First-principles data

[transition-state theory on ωB97M-V//r²SCAN+rVV10] AlN(101̄0) passivated with NH₂ on Al and H on N, one on each top-layer atom, reaction N-AlMe2* + NH3 → N-AlMe(NH2)* + CH4 (co-reactant's ligand exchange; following N-H* + AlMe3 → N-AlMe2* + CH4; the grafted Al is bonded to one N and one NH2 of the surface), 0.93 nm² simulation cell (remark: r2SCAN+rVV10 missed its lab check on barriers; a higher saddle may lie on the way): log10 of the reaction rate per free site in s⁻¹ from the gas at 1 Torr and 100 °C = -15.7, log10 of the reaction rate per free site in s⁻¹ from the gas at 1 Torr and 200 °C = -11.7, log10 of the reaction rate per free site in s⁻¹ from the gas at 1 Torr and 300 °C = -9.1, log10 of the reaction rate per free site in s⁻¹ from the gas at 1 Torr and 400 °C = -7.3, lg(k/s⁻¹), adsorbed state → TS, at 100 °C = -10.1, lg(k/s⁻¹), adsorbed state → TS, at 200 °C = -5.3
[transition-state theory on RPBE//r²SCAN+rVV10] amorphous SiO2 with 4.1 OH per nm², etch step (*O)2SiF2 + HCl(g) → (*O)SiClF2 + *OH (HCl breaking the Si-O back bond; once the site has reacted with 1 HF), at a site where one Si atom starts bonded to F at 1.57, F at 1.58, O at 1.59, O at 1.61 Å, 1.45 nm² cell (remark: r2SCAN+rVV10 missed its lab check on barriers; one patch of a glass that a learned potential made; one site of one small amorphous model; the surface is metastable, as it has a lower form): log10 of the reaction rate per free site (s⁻¹) from the gas at 1 Torr and 25 °C = -21.0, log10 of the reaction rate per free site (s⁻¹) from the gas at 1 Torr and 250 °C = -11.0, log10 of the reaction rate per free site (s⁻¹) from the gas at 1 Torr and 600 °C = -5.6
[transition-state theory on RPBE//r²SCAN+rVV10] bare α-Al2O3(0001), etch step Cl2(g) → Cl (on 1 Al) + Cl (on 1 O) (Cl2 breaking its Cl-Cl bond), 1.37 nm² cell (remark: not checked against measurements): log10 of the reaction rate per free site (s⁻¹) from the gas at 1 Torr and 25 °C = -4.9, log10 of the reaction rate per free site (s⁻¹) from the gas at 1 Torr and 250 °C = -1.9, log10 of the reaction rate per free site (s⁻¹) from the gas at 1 Torr and 600 °C = -0.1, log10 of the rate coefficient in s⁻¹ for crossing the activation barrier from the adsorbed state, 25 °C = 2.2, log10 of the rate coefficient in s⁻¹ for crossing the activation barrier from the adsorbed state, 250 °C = 6.6
[transition-state theory on RPBE//r²SCAN+rVV10] 4H-SiC(0001):H (1 H per top Si), etch step (*C)3SiH + H2O(g) → (*C)3Si(OH) + H2(g) (H2O replacing H), lateral cell size: 0.98 nm² (remark: r2SCAN+rVV10 missed its lab check on barriers; on the hexagonally stacked one of this polytype's two terraces): log10 of the reaction rate per free site in s⁻¹ from the gas phase at 1 Torr and 25 °C = -31.2, log10 of the reaction rate per free site in s⁻¹ from the gas phase at 1 Torr and 250 °C = -16.9, log10 of the reaction rate per free site in s⁻¹ from the gas phase at 1 Torr and 600 °C = -9.1
[transition-state theory on HSE06-D3(BJ)//r²SCAN+rVV10] F/Si(100)-(2×1) with F-Si-Si-F dimers, etch step (*Ge)(*Si)SiF2 + HF(g) → (*Ge)SiF3 + *SiH (HF breaking the Si-Si back bond; once the site has reacted with 1 F2; Ge in place of one of the site's Si neighbours), lateral cell size: 1.18 nm² (remark: r2SCAN+rVV10 missed its lab check on barriers): log10 of the reaction rate per free site in s⁻¹ from the gas phase at 1 Torr and 25 °C = -17.5, log10 of the reaction rate per free site in s⁻¹ from the gas phase at 1 Torr and 250 °C = -8.8, log10 of the reaction rate per free site in s⁻¹ from the gas phase at 1 Torr and 600 °C = -4.0, log₁₀[k(25 °C)/s⁻¹] for reaction from the adsorbed complex = -11.3, log₁₀[k(250 °C)/s⁻¹] for reaction from the adsorbed complex = -1.2
[transition-state theory on RPBE//r²SCAN+rVV10] H-covered GaN(0001) surface, reaction InCH3(g) + H* → InH(CH3)* (insertion in a surface bond) at a surface Ga atom, H on 3 of every 4 surface atoms, 1.05 nm² slab cell (remark: not checked against measurements): log10 of the reaction rate per free site in s⁻¹ from the gas at 1 Torr and 700 °C = 0.8, log10 of the reaction rate per free site in s⁻¹ from the gas at 1 Torr and 900 °C = 1.1, log10 of the reaction rate per free site in s⁻¹ from the gas at 1 Torr and 1100 °C = 1.4, lg(k/s⁻¹), adsorbed state → TS, at 700 °C = 5.0, lg(k/s⁻¹), adsorbed state → TS, at 900 °C = 6.4, lg(k/s⁻¹), adsorbed state → TS, at 1100 °C = 7.4
[transition-state theory on RPBE//r²SCAN+rVV10] amorphous InGaZnO₄ with 6.9×10¹⁴ OH/cm², reaction O-Ga(NMe2)2* + H2O → O-Ga(NMe2)(OH)* + HNMe2 (co-reactant's ligand exchange; following O-H* + Ga(NMe2)3 → O-Ga(NMe2)2* + HNMe2; the grafted Ga is bonded to one O and one OH of the surface), 1.16 nm² simulation cell (remark: r2SCAN+rVV10 missed its lab check on barriers; a higher saddle may lie on the way; a lower path may exist; one patch of a glass that a learned potential made): log10 of the reaction rate per free site in s⁻¹ from the gas at 1 Torr and 100 °C = -1.8, log10 of the reaction rate per free site in s⁻¹ from the gas at 1 Torr and 200 °C = -0.9, log10 of the reaction rate per free site in s⁻¹ from the gas at 1 Torr and 300 °C = -0.2, log10 of the reaction rate per free site in s⁻¹ from the gas at 1 Torr and 400 °C = 0.2, lg(k/s⁻¹), adsorbed state → TS, at 100 °C = 6.5
[transition-state theory on HSE06-D3(BJ)//r²SCAN+rVV10] amorphous Si3N4 with 4.3 F and 4.3 NH per nm², etch step (*N)2SiF2 + H2O(g) → (*N)SiF2(OH) + *NH (H2O breaking the Si-N back bond; once the site has reacted with 1 HF), Si site, starting bonds (Å): F 1.58, F 1.58, N 1.73, N 1.74, cell 1.16 nm² (remark: r2SCAN+rVV10 missed its lab check on barriers; its edge-sharing tetrahedra may be unusually reactive; one patch of a glass that a learned potential made; one site of one small amorphous model; the surface is metastable, as it has a lower form): log10 of the reaction rate per free site (s⁻¹) from the gas at 1 Torr and 25 °C = -14.8, log10 of the reaction rate per free site (s⁻¹) from the gas at 1 Torr and 250 °C = -7.6, log10 of the reaction rate per free site (s⁻¹) from the gas at 1 Torr and 600 °C = -3.6, log10 of the rate coefficient in s⁻¹ for crossing the activation barrier from the adsorbed state, 25 °C = -12.4, log10 of the rate coefficient in s⁻¹ for crossing the activation barrier from the adsorbed state, 250 °C = -2.2, log10 of the rate coefficient in s⁻¹ for crossing the activation barrier from the adsorbed state, 600 °C = 3.2
[transition-state theory on rev-vdW-DF2//r²SCAN+rVV10] Si₀.₅Ge₀.₅(100)-(2×1) with its dimer atoms each bearing one H, etch step (*Si)2(*SiH)GeH + Cl2(g) → (*Si)2GeHCl + *SiHCl (Cl2 breaking the Ge-Si dimer bond), Ge site with initial d(Ge–H) = 1.54 Å and d(Ge–Si) = 2.40, 2.41, 2.44 Å, 1.22 nm² supercell (remark: r2SCAN+rVV10 missed its lab check on barriers; a lower path may exist; one random arrangement of the alloy): log10 of the reaction rate per free site (s⁻¹) from the gas at 1 Torr and 25 °C = 3.6, log10 of the reaction rate per free site (s⁻¹) from the gas at 1 Torr and 250 °C = 3.3, log10 of the reaction rate per free site (s⁻¹) from the gas at 1 Torr and 600 °C = 3.3, log10 of the rate coefficient in s⁻¹ for crossing the activation barrier from the adsorbed state, 25 °C = 9.4, log10 of the rate coefficient in s⁻¹ for crossing the activation barrier from the adsorbed state, 250 °C = 10.7, log10 of the rate coefficient in s⁻¹ for crossing the activation barrier from the adsorbed state, 600 °C = 11.4
[transition-state theory on RPBE//r²SCAN+rVV10] clean GaAs(001)-c(4×4)β, reaction HCl(g) → Cl* + H* (dissociative adsorption) at the two atoms of one dimer (bare As and bare As), the dimer is the middle one of its block, 1.28 nm² cell (remark: r2SCAN+rVV10 missed its lab check on barriers): log10 of the reaction rate per free site in s⁻¹ from the gas at 1 Torr and 400 °C = -4.9, log10 of the reaction rate per free site in s⁻¹ from the gas at 1 Torr and 550 °C = -3.4, log10 of the reaction rate per free site in s⁻¹ from the gas at 1 Torr and 700 °C = -2.4
[transition-state theory on r²SCAN+rVV10] clean (2×1)-reconstructed Si₀.₇₅Ge₀.₂₅(001), reaction GeH4(g) → GeH3* + H* (dissociative adsorption) at the two atoms of one dimer (bare Si and bare Si), 2.41 nm² simulation cell (remark: this method missed its lab check on barriers; one random arrangement of the alloy): log10 of the reaction rate per free site in s⁻¹ from the gas at 1 Torr and 400 °C = 3.0, log10 of the reaction rate per free site in s⁻¹ from the gas at 1 Torr and 600 °C = 3.0, log10 of the reaction rate per free site in s⁻¹ from the gas at 1 Torr and 800 °C = 3.1, log10 of the reaction rate per free site in s⁻¹ from the gas at 1 Torr and 1000 °C = 3.1, lg(k/s⁻¹), adsorbed state → TS, at 400 °C = 8.9, lg(k/s⁻¹), adsorbed state → TS, at 600 °C = 9.7
[transition-state theory on r²SCAN+rVV10] bare Cu(110) surface, etch step HF(g) → F (on 2 Cu) + H (on 3 Cu) (HF breaking its H-F bond), in-plane supercell area: 1.08 nm2 (remark: not checked against measurements): log10 of the reaction rate per free site (s⁻¹) from the gas at 1 Torr and 25 °C = 5.1, log10 of the reaction rate per free site (s⁻¹) from the gas at 1 Torr and 250 °C = 4.3, log10 of the reaction rate per free site (s⁻¹) from the gas at 1 Torr and 600 °C = 4.1, log10 of the rate coefficient in s⁻¹ for crossing the activation barrier from the adsorbed state, 25 °C = 8.3, log10 of the rate coefficient in s⁻¹ for crossing the activation barrier from the adsorbed state, 250 °C = 9.9, log10 of the rate coefficient in s⁻¹ for crossing the activation barrier from the adsorbed state, 600 °C = 10.8
[transition-state theory on rev-vdW-DF2//r²SCAN+rVV10] free sheet of graphene, etch step O3(g) → O (on 2 C) + O2 (near the surface, with no covalent bond to it) (O3 breaking its O-O bond), 1.30 nm² cell (remark: not checked against measurements; its electronic state is in doubt): log10 of the reaction rate per free site (s⁻¹) from the gas at 1 Torr and 25 °C = -6.0, log10 of the reaction rate per free site (s⁻¹) from the gas at 1 Torr and 250 °C = -2.6, log10 of the reaction rate per free site (s⁻¹) from the gas at 1 Torr and 600 °C = -0.6, log10 of the rate coefficient in s⁻¹ for crossing the activation barrier from the adsorbed state, 25 °C = -2.1, log10 of the rate coefficient in s⁻¹ for crossing the activation barrier from the adsorbed state, 250 °C = 3.7, log10 of the rate coefficient in s⁻¹ for crossing the activation barrier from the adsorbed state, 600 °C = 6.8
[transition-state theory on HSE06-D3(BJ)//r²SCAN+rVV10] fluorinated monoclinic ZrO2(-111), with 18.0 F per nm², ligand transfer F* + BCl3 → Cl* + BFCl2, which hands Cl to a top Zr atom (originally bonded to 5 F and 3 O), 1.33 nm² cell (remark: r2SCAN+rVV10 missed its lab check on barriers; a higher saddle may lie on the way; the starting site has a lower form; the surface is metastable, as it has a lower form): log10 of the reaction rate per free site (s⁻¹) from the gas at 1 Torr and 150 °C = 0.3, log10 of the reaction rate per free site (s⁻¹) from the gas at 1 Torr and 250 °C = 0.5, log10 of the reaction rate per free site (s⁻¹) from the gas at 1 Torr and 350 °C = 0.6, log10 of the rate coefficient in s⁻¹ for crossing the activation barrier from the adsorbed state, 150 °C = 5.6, log10 of the rate coefficient in s⁻¹ for crossing the activation barrier from the adsorbed state, 250 °C = 6.7, log10 of the rate coefficient in s⁻¹ for crossing the activation barrier from the adsorbed state, 350 °C = 7.5
[transition-state theory on HSE06-D3(BJ)//r²SCAN+rVV10] InP(100)-(2×2), ending in P dimers with one H each, etch step *In + *PH2 + HF(g) → *In-F + PH3(g) (HF turning PH2 into PH3; once the site has reacted with 1 HF), in-plane supercell area: 1.39 nm2 (remark: not checked against measurements; a spin crossing wasn't calculated; the products lie above the transition state): log10 of the reaction rate per free site (s⁻¹) from the gas at 1 Torr and 25 °C = 0.7, log10 of the reaction rate per free site (s⁻¹) from the gas at 1 Torr and 250 °C = 1.4, log10 of the reaction rate per free site (s⁻¹) from the gas at 1 Torr and 600 °C = 1.9, log10 of the rate coefficient in s⁻¹ for crossing the activation barrier from the adsorbed state, 25 °C = 2.6, log10 of the rate coefficient in s⁻¹ for crossing the activation barrier from the adsorbed state, 250 °C = 6.6, log10 of the rate coefficient in s⁻¹ for crossing the activation barrier from the adsorbed state, 600 °C = 8.7
[transition-state theory on rev-vdW-DF2//r²SCAN+rVV10] uncovered amorphous HfO₂ surface, etch step CH3Cl(g) → CH3 (on 1 O) + Cl (on 1 Hf) (CH3Cl breaking its C-Cl bond), in-plane supercell area: 1.19 nm2 (remark: not checked against measurements; one patch of a glass that a learned potential made): log10 of the reaction rate per free site (s⁻¹) from the gas at 1 Torr and 250 °C = -2.5, log10 of the reaction rate per free site (s⁻¹) from the gas at 1 Torr and 600 °C = -0.7, log10 of the rate coefficient in s⁻¹ for crossing the activation barrier from the adsorbed state, 25 °C = -9.2, log10 of the rate coefficient in s⁻¹ for crossing the activation barrier from the adsorbed state, 250 °C = 0.1, log10 of the rate coefficient in s⁻¹ for crossing the activation barrier from the adsorbed state, 600 °C = 5.0
[transition-state theory on ωB97M-V//r²SCAN+rVV10] NiO (100) surface, no adsorbates, etch step *Ni + *OH + HCl(g) → *Ni-Cl + H2O(g) (HCl turning OH into H2O; once the site has reacted with 1 HCl), in-plane supercell area: 1.38 nm2 (remark: not checked against measurements; a barrierless path may exist; no Hubbard U): log10 of the reaction rate per free site (s⁻¹) from the gas at 1 Torr and 25 °C = -2.7, log10 of the reaction rate per free site (s⁻¹) from the gas at 1 Torr and 250 °C = -0.3, log10 of the reaction rate per free site (s⁻¹) from the gas at 1 Torr and 600 °C = 1.1, log10 of the rate coefficient in s⁻¹ for crossing the activation barrier from the adsorbed state, 25 °C = -1.6, log10 of the rate coefficient in s⁻¹ for crossing the activation barrier from the adsorbed state, 250 °C = 4.6, log10 of the rate coefficient in s⁻¹ for crossing the activation barrier from the adsorbed state, 600 °C = 7.9
[transition-state theory on rev-vdW-DF2//r²SCAN+rVV10] clean Ge(001)-(2×1) surface, reaction SiH3Cl(g) → SiH2Cl* + H* (dissociative adsorption) at neighbouring atoms of two dimers in one row (bare Ge and bare Ge), 2.56 nm² simulation cell (remark: r2SCAN+rVV10 missed its lab check on barriers): log10 of the reaction rate per free site in s⁻¹ from the gas at 1 Torr and 300 °C = -0.3, log10 of the reaction rate per free site in s⁻¹ from the gas at 1 Torr and 400 °C = 0.0, log10 of the reaction rate per free site in s⁻¹ from the gas at 1 Torr and 500 °C = 0.2, lg(k/s⁻¹), adsorbed state → TS, at 300 °C = 7.5, lg(k/s⁻¹), adsorbed state → TS, at 400 °C = 8.1, lg(k/s⁻¹), adsorbed state → TS, at 500 °C = 8.6
[transition-state theory on RPBE//r²SCAN+rVV10] clean (111) face of In₂O₃ in the bixbyite structure, etch step CH3F(g) → CH3 (on 1 O) + F (on 2 In) (CH3F breaking its C-F bond), lateral cell size: 1.78 nm² (remark: not checked against measurements): log10 of the reaction rate per free site in s⁻¹ from the gas phase at 1 Torr and 25 °C = -22.7, log10 of the reaction rate per free site in s⁻¹ from the gas phase at 1 Torr and 250 °C = -11.6, log10 of the reaction rate per free site in s⁻¹ from the gas phase at 1 Torr and 600 °C = -5.4, log₁₀[k(25 °C)/s⁻¹] for reaction from the adsorbed complex = -14.8
[transition-state theory on rev-vdW-DF2//r²SCAN+rVV10] clean rutile TiO₂(110) surface, etch step SOCl2(g) → Cl (on 1 Ti) + SOCl (on 1 O and 1 Ti) (SOCl2 breaking its S-Cl bond), in-plane supercell area: 1.15 nm2 (remark: not checked against measurements; sensitive to the slab's thickness): log10 of the reaction rate per free site (s⁻¹) from the gas at 1 Torr and 600 °C = 3.2, log10 of the rate coefficient in s⁻¹ for crossing the activation barrier from the adsorbed state, 25 °C = 8.7, log10 of the rate coefficient in s⁻¹ for crossing the activation barrier from the adsorbed state, 250 °C = 10.1, log10 of the rate coefficient in s⁻¹ for crossing the activation barrier from the adsorbed state, 600 °C = 10.9
[transition-state theory on RPBE//r²SCAN+rVV10] TiN(111), with a full layer of NH in the places of the next N, reaction N-TiCl3* + NH3 → N-TiCl2(NH2)* + HCl (co-reactant's ligand exchange; following N-H* + TiCl4 → N-TiCl3* + HCl; the grafted Ti is bonded to one N and two NH of the surface), 0.93 nm² cell (remark: r2SCAN+rVV10 missed its lab check on barriers; a lower path may exist; the products lie above the transition state): log10 of the reaction rate per free site in s⁻¹ from the gas at 1 Torr and 100 °C = -11.4, log10 of the reaction rate per free site in s⁻¹ from the gas at 1 Torr and 200 °C = -8.3, log10 of the reaction rate per free site in s⁻¹ from the gas at 1 Torr and 300 °C = -6.3, log10 of the reaction rate per free site in s⁻¹ from the gas at 1 Torr and 400 °C = -4.8, lg(k/s⁻¹), adsorbed state → TS, at 100 °C = -4.4, lg(k/s⁻¹), adsorbed state → TS, at 200 °C = -0.8